Computed values

Task: estimate the r2SCAN meta-GGA result for the (100) facet of RhCu [I4$_{1}$/amd] (film 11.1 angstroms in thickness).
Answer: work function 5.0 eV

Task: estimate the HSE06 hybrid DFT result for the (010) facet of Ni$_{2}$AlP [P2$_{1}$/c] (film 10.9 angstroms in thickness).
Answer: work function 4.8 eV

Task: estimate the HSE06 hybrid DFT result for the (110) facet of MgAuIn [F$\bar{4}$3m] (film 11.4 angstroms in thickness).
Answer: work function 4.0 eV

Task: estimate the DFT (PBEsol) result for the (11$\bar{2}$0) facet of CoAl [P3m1] (film 5.3 angstroms in thickness).
Answer: work function 4.3 eV